{"formula": "tetragonal BaSr2Fe2O6", "sg": "I4/mmm", "xc": "PET-OMat-S (machine-learned potential)", "remark": "not the ground state; without LO-TO splitting", "highest optical phonon frequency at Γ [1/cm]": 638}
{"formula": "tetragonal Nb2AlSb3", "sg": "P-4m2", "case": "neutral interstitial He atom, 24-atom cell, from the pure elements", "xc": "HSE06 hybrid DFT", "remark": "doubtful: it includes the strain energy of another functional's geometry", "E_form [eV]": 2.71}